Crystal  Space group  Method  Calculated band gap [eV]
YRuSi  #129  HISS  0.00